Simulation summary

Compound & Case & Method & Remark & Ionization potential (IP) [eV] \\
\hline
CdSeSnTe & two-dimensional structure & MS2 & doubtful & 4.8 \\
bismuthyl iodide (BiOI) & two-dimensional structure & r²SCAN & - & 6.6 \\